DD-RSH-CAM predicts that interstitial N in In3AlAs4 (space group P-43m) (an ordered alloy) (remark: a lower state may be missing; this method missed its lab check on levels) has a zero-phonon line for electron capture in charge state +1 of 0.80 eV and a reorganisation energy λ for electron capture by a centre of charge +1 of 1.14 eV.
r2SCAN+rVV10 with HSE06 band edges gives Hf on As's site in monoclinic As2Se3 (space group P21/c) (on the 4e site with 3 Se neighbours at a mean 2.42 Å) (remark: this method missed its lab check on levels) a zero-phonon line for hole capture in charge state 0 of 1.27 eV.
DD-RSH-CAM predicts that a Mo interstitial defect in cubic Y2O3 (space group Ia-3) (remark: a lower state may be missing; this method missed its lab check on levels) has a zero-phonon line for hole capture in charge state +2 of 4.16 eV, a reorganisation energy λ for hole capture by a centre of charge +2 of 1.08 eV, a mean phonon energy of the q → q + 1 hole-capture transition with q = +2 of 61 meV, a Huang–Rhys factor (lower bound) for hole capture in the +2 charge state of 17.7, a classical barrier for nonradiative hole capture in charge state +2 of 2.21 eV and an emission peak energy for radiative hole capture in charge state +2 of 3.09 eV.
HSE06 hybrid DFT gives W incorporated on the Al sublattice in zinc-blende AlAs (space group F-43m) a zero-phonon line for hole capture in charge state 0 of 1.34 eV, a reorganisation energy λ for hole capture by a centre of charge 0 of 0.21 eV, a mean phonon energy of the q → q + 1 hole-capture transition with q = 0 of 35 meV, a Huang–Rhys factor (lower bound) for hole capture in the 0 charge state of 6.1, a classical barrier for nonradiative hole capture in charge state 0 of 1.49 eV and an emission peak energy for radiative hole capture in charge state 0 of 1.13 eV.
r2SCAN with HSE06 band edges gives an As interstitial defect in rhombohedral TiZrPb2O6 (space group R3m) (remark: a lower state may be missing; an unsure finite-size correction) a zero-phonon line for hole capture in charge state +4 of 1.97 eV, a reorganisation energy λ for hole capture by a centre of charge +4 of 0.80 eV, a mean phonon energy of the q → q + 1 hole-capture transition with q = +4 of 58 meV, a Huang–Rhys factor (lower bound) for hole capture in the +4 charge state of 13.7, a classical barrier for nonradiative hole capture in charge state +4 of 0.43 eV and a photoluminescence linewidth at 300 K for recombination of a valence-band hole with the defect in charge state +4 of 0.56 eV.
DD-RSH-CAM gives an As interstitial defect in rutile MgF2 (space group P4_2/mnm) (remark: a lower state may be missing; this method missed its lab check on levels) a zero-phonon line for electron capture in charge state +3 of 7.30 eV, a reorganisation energy λ for electron capture by a centre of charge +3 of 3.75 eV, a mean phonon energy of the q → q − 1 electron-capture transition with q = +3 of 53 meV, a Huang–Rhys factor S (lower bound, electron capture, q = +3) of 70.9, a classical CC-diagram barrier to nonradiative electron trapping by a defect of charge +3 of 0.84 eV and a peak emission energy E_em for electron capture at charge +3 (if radiative) of 3.55 eV.
r2SCAN with HSE06 band edges gives Nb on Zr's site in ZrO2 (space group Pca21) (remark: this method missed its lab check on levels) a zero-phonon line for hole capture in charge state 0 of 3.99 eV, a reorganisation energy λ for hole capture by a centre of charge 0 of 0.77 eV, a mean phonon energy of the q → q + 1 hole-capture transition with q = 0 of 74 meV, a Huang–Rhys factor (lower bound) for hole capture in the 0 charge state of 10.5, a classical barrier for nonradiative hole capture in charge state 0 of 3.34 eV and a photoluminescence linewidth at 300 K for recombination of a valence-band hole with the defect in charge state 0 of 0.60 eV.
r2SCAN with HSE06 band edges + a polaron self-interaction correction gives In on Hf's site in HfO2 (space group Pca21) (remark: a charge may not be stable; this method missed its lab check on levels) a zero-phonon line for electron capture in charge state 0 of 5.26 eV, a reorganisation energy λ for electron capture by a centre of charge 0 of 1.10 eV, a mean phonon energy of the q → q − 1 electron-capture transition with q = 0 of 50 meV, a Huang–Rhys factor S (lower bound, electron capture, q = 0) of 21.9, a classical CC-diagram barrier to nonradiative electron trapping by a defect of charge 0 of 3.94 eV and a 300 K emission peak width (FWHM) for capture of a CBM electron by the 0 charge state of 0.64 eV.